compound	case	method	remark	result
O vacancy near the interface of SiO2 on polar GaN surfaces	SiO2/GaN interface #1 (Ga-polar, (0001)), 5.8 Å on the amorphous SiO2 side, bonded to 2 Si	DFT-HSE06	one site in one model; a metastable level; includes a wider rearrangement of the stack; not converged with the cell's size; this method missed its lab check	transition level above valence band of GaN (+2/+1) 3.14 eV; transition level below conduction band of GaN (+2/+1) 0.07 eV; transition level above valence band of amorphous SiO2 (+2/+1) 4.21 eV; transition level below conduction band of amorphous SiO2 (+2/+1) 3.26 eV; transition level above valence band of GaN (+1/0) 1.55 eV; transition level below conduction band of GaN (+1/0) 1.66 eV
Ga vacancy near the interface of Al2O3 on GaN(0001)	1.6 Å into the GaN from interface 2 (N-face (000-1) GaN against Al2O3), site bonded to 4 N	HISS	one site in one model; not converged with the cell's size; the same calculation in HSE06 missed its lab check	transition level above valence band of GaN (-2/-3) 3.13 eV
interstitial H near the interface of Si3N4 on the polar faces of GaN	in Si3N4 (amorphous), d = 1.8 Å from interface 2 with GaN(000-1), N face, bonded to 1 N and to 1 Si in charge states +1 and -1, respectively	HISS	one site in one model; one charge is only metastable; the H stays a proton, with its electrons on the stack's own atoms; the same calculation in HSE06 missed its lab check	transition level above valence band of GaN (+1/0) 4.29 eV